AgS2 (P2/c) / DFT (r2SCAN) / resistivity × MFP, worst axis: 250 ×10⁻¹⁶ Ω m²